Simulation summary

With r²SCAN, we obtain for the 193Ir Mössbauer spectrum of Ti4RhIr (space group C2/m) a quadrupolar splitting for Ir of -1.49 mm/s, a V_zz(Ir) of -9.65 ×10²¹ V/m² and an Ir-site field-gradient asymmetry parameter of 0.02. Calculations on the 193Ir Mössbauer spectrum of UIrB3 (space group P63/mmc) with r²SCAN yield a quadrupolar splitting for Ir of 0.66 mm/s, a V_zz(Ir) of 4.28 ×10²¹ V/m² and an Ir-site field-gradient asymmetry parameter of 0.00. With r²SCAN, we obtain for 193Ir Mössbauer spectroscopy of intermetallic La₃Rh₂IrSn₃ (space group #189) a quadrupolar splitting for Ir of -0.20 mm/s, a V_zz(Ir) of -1.30 ×10²¹ V/m² and an Ir-site field-gradient asymmetry parameter of 0.00. Calculations on 193Ir Mössbauer spectroscopy of intermetallic NbRhIrPt (space group #47) with r²SCAN yield a quadrupolar splitting for Ir of -0.64 mm/s, a V_zz(Ir) of -3.90 ×10²¹ V/m² and an Ir-site field-gradient asymmetry parameter of 0.64. With r²SCAN, we obtain for the 197Au Mössbauer spectrum of Zr4AuGeC2 (space group P-6m2) a quadrupolar splitting for Au of -3.15 mm/s, a V_zz(Au) of -29.7 ×10²¹ V/m² and an Au-site field-gradient asymmetry parameter of 0.00. With r²SCAN, we obtain for 193Ir Mössbauer spectroscopy of intermetallic Y₂NiIrGa₄ (space group #38) a quadrupolar splitting for Ir of 1.18 mm/s, a V_zz(Ir) of 7.63 ×10²¹ V/m² and an Ir-site field-gradient asymmetry parameter of 0.11. Calculations on 197Au Mössbauer spectroscopy of AuIn₆Ge₂ (gold indium germanide) (space group #189) with r²SCAN yield a quadrupolar splitting for Au of 0.35 mm/s, a V_zz(Au) of 3.28 ×10²¹ V/m² and an Au-site field-gradient asymmetry parameter of 0.00. With r²SCAN, we obtain for 193Ir Mössbauer spectroscopy of Y₂Ni₃IrAs₄ (yttrium nickel iridium arsenide) (space group #115) a quadrupolar splitting for Ir of -1.71 mm/s, a V_zz(Ir) of -11.1 ×10²¹ V/m² and an Ir-site field-gradient asymmetry parameter of 0.00. Calculations on 193Ir Mössbauer spectroscopy of intermetallic Co₄RhIr (space group #71) with r²SCAN yield a quadrupolar splitting for Ir of -0.65 mm/s, a V_zz(Ir) of -4.21 ×10²¹ V/m² and an Ir-site field-gradient asymmetry parameter of 0.09. With r²SCAN, we obtain for the 193Ir Mössbauer spectrum of LaZrIr (space group P4/nmm) a quadrupolar splitting for Ir of 3.13 mm/s, a V_zz(Ir) of 20.3 ×10²¹ V/m² and an Ir-site field-gradient asymmetry parameter of 0.00. Calculations on 193Ir Mössbauer spectroscopy of intermetallic Mn₃Ir (space group #123) with r²SCAN yield a quadrupolar splitting for Ir of 0.13 mm/s, a V_zz(Ir) of 0.82 ×10²¹ V/m² and an Ir-site field-gradient asymmetry parameter of 0.00. Calculations on the 193Ir Mössbauer spectrum of Ag3IrCl2F6 (space group C2/m) with r²SCAN yield a quadrupolar splitting for Ir of 4.38 mm/s, a V_zz(Ir) of 26.3 ×10²¹ V/m² and an Ir-site field-gradient asymmetry parameter of 0.71. With r2SCAN+rVV10, we obtain for 193Ir Mössbauer spectroscopy of Pt₂IrSe₆ (platinum iridium selenide) (space group #12) a quadrupolar splitting for Ir of 2.14 mm/s, a V_zz(Ir) of 13.6 ×10²¹ V/m² and an Ir-site field-gradient asymmetry parameter of 0.39. With r²SCAN, we obtain for 197Au Mössbauer spectroscopy of intermetallic CuAuIn (space group #74) a quadrupolar splitting for Au of -2.98 mm/s, a V_zz(Au) of -28.0 ×10²¹ V/m² and an Au-site field-gradient asymmetry parameter of 0.10. With r²SCAN, we obtain for the 197Au Mössbauer spectrum of LaIrAuSn2 (space group P21/m) a quadrupolar splitting for Au of -0.71 mm/s, a V_zz(Au) of -6.59 ×10²¹ V/m² and an Au-site field-gradient asymmetry parameter of 0.23. With r²SCAN, we obtain for 197Au Mössbauer spectroscopy of intermetallic La₆AuIn₃ (space group #58) a quadrupolar splitting for Au of 5.21 mm/s, a V_zz(Au) of 49.1 ×10²¹ V/m² and an Au-site field-gradient asymmetry parameter of 0.02. Calculations on 197Au Mössbauer spectroscopy of intermetallic Ba₂AuGa₇ (space group #115) with r²SCAN yield a quadrupolar splitting for Au of -0.96 mm/s, a V_zz(Au) of -9.05 ×10²¹ V/m² and an Au-site field-gradient asymmetry parameter of 0.00. Calculations on 119Sn Mössbauer spectroscopy of intermetallic La₄PtSn (space group #11) with r²SCAN yield a quadrupolar splitting for Sn of 0.80 mm/s, a V_zz(Sn) of -9.07 ×10²¹ V/m² and a Sn-site field-gradient asymmetry parameter of 0.64. With r2SCAN+rVV10, we obtain for 197Au Mössbauer spectroscopy of Na₂Au₂ThTe₄ (sodium gold thorium telluride) (space group #12) a quadrupolar splitting for Au of 1.90 mm/s, a V_zz(Au) of 17.8 ×10²¹ V/m² and an Au-site field-gradient asymmetry parameter of 0.21. Calculations on the 193Ir Mössbauer spectrum of Ti3Ni2IrAl3 (space group P-62m) with r²SCAN yield a quadrupolar splitting for Ir of 4.25 mm/s, a V_zz(Ir) of 27.5 ×10²¹ V/m² and an Ir-site field-gradient asymmetry parameter of 0.00. With r²SCAN, we obtain for 193Ir Mössbauer spectroscopy of intermetallic EuIrIn₄ (space group #63) a quadrupolar splitting for Ir of -1.29 mm/s, a V_zz(Ir) of -7.33 ×10²¹ V/m² and an Ir-site field-gradient asymmetry parameter of 0.94. With r2SCAN+rVV10, we obtain for the 193Ir Mössbauer spectrum of AgIrCl6 (space group C2) a quadrupolar splitting for Ir of 0.49 mm/s, a V_zz(Ir) of 3.00 ×10²¹ V/m² and an Ir-site field-gradient asymmetry parameter of 0.56. Calculations on 193Ir Mössbauer spectroscopy of CaIr₃Si₇ (calcium iridium silicide) (space group #167) with r²SCAN yield a quadrupolar splitting for Ir of -0.93 mm/s, a V_zz(Ir) of -5.27 ×10²¹ V/m² and an Ir-site field-gradient asymmetry parameter of 0.95. With r²SCAN, we obtain for 193Ir Mössbauer spectroscopy of intermetallic CaYIrGa (space group #38) a quadrupolar splitting for Ir of 3.39 mm/s, a V_zz(Ir) of 21.6 ×10²¹ V/m² and an Ir-site field-gradient asymmetry parameter of 0.30.